Computed values

At the optB88-vdW level, AlGaIn2O6 (#8) (shear strain of +2.25% between the [100] and [010] directions) (remark: doubtful: the differences between the cells may be largely numerical noise or rounding) shows a mean electron mass of 0.25 m_e.

According to LDA, AuInTe2 (#187) (at p = 1 GPa) has a volume of 31.9 Å³/atom.

According to MACE-MPA-0 (machine-learned potential), TaNb (P4/nmm) has a volume of 18.3 Å³/atom.

At the LDA level, TiS2 (P-3m1) (+3% biaxial strain in the (0001) plane, other dimensions held) (remark: without LO-TO splitting) shows a top optical phonon of 363 cm-1.

According to rev-vdW-DF2, MoN2Ti (#123) has a volume of 9.9 Å³/atom.

At the PBE level, a two-dimensional (2D) nanosheet of ordered In0.5Ga0.5S shows a mean in-plane Young's modulus of the sheet of 62.41 N/m.

At the PBE level, ClO4SmY2 (#123) (at p = 3 GPa) shows a volume of 16.8 Å³/atom.

According to MACE-MPA-0 (machine-learned potential), SnPb3Ge4 (P-43m) has a shear modulus (Hill average) of 12.71 GPa, a Young's modulus (Hill average) of 33.68 GPa, an elastic constant C11 of 43.17 GPa, an elastic constant C12 of 26.61 GPa, an elastic constant C44 of 16.94 GPa and a Poisson's ratio (Hill average) of 0.325.